* Si: the Si(001) surface with 1 Si and 4 H added, structure a0369c: PBEsol energy from the start -1.78 eV
* ZrO2: monoclinic ZrO2 with 1 C and 2 Y added, and 2 Zr removed, structure 95ed57: r2SCAN energy from the start -0.70 eV
* GaN: the GaN(10−10) surface with 2 N and 4 H added, structure f0ac80: PBEsol energy from the start -7.50 eV
* SiO2: α-quartz with 3 C and 1 H added, and 3 Si removed, in charge state +1, structure 888a4c: PBEsol energy from the start -10.71 eV
* Al2O3: α-Al2O3 with 1 Ga and 1 O added, and 1 Al removed, structure 0278c5: PBEsol energy from the start 0.22 eV
* HfO2: polar orthorhombic HfO2 with 1 Al and 3 H added, and 1 Hf removed, structure 67ee1a: PBEsol energy from the start -0.41 eV
* Ge: germanium with 3 O added, structure 6ac2f8: PBEsol energy from the start -4.47 eV
* Cu: the Cu(111) surface with 1 Cl, 2 Cu and 1 S added, structure 852e5e: PBEsol energy from the start -0.15 eV
* SiC: 4H-SiC with 1 B, 2 C and 1 O added, and 1 Si removed, in charge state −1, structure a36c40: PBEsol energy from the start -2.40 eV
* In2O3: In2O3 with 1 F and 2 H added, structure ed1db4: PBEsol energy from the start 0.18 eV
* MoS2: monolayer MoS2 with 1 Mo and 3 Si added, structure 819b45: PBEsol energy from the start -3.62 eV
* Ru: the Ru(0001) surface with 2 C and 2 O added, structure 14e4fd: PBEsol energy from the start 0.22 eV